HSE run on V_O with NH added, near the amorphous SiO2/amorphous InGaZnO4 interface, 6.4 Å into the amorphous InGaZnO4 from interface 1 (remark: one site in one model; shallow levels aren't counted; the passivant doesn't stay bonded at the defect; a nearby site is lower; a lower state of another sort isn't counted; includes a wider rearrangement of the stack; a more oxidized form may be more stable) finished: stable charge with the Fermi level at the VBM of amorphous InGaZnO4 = 6 e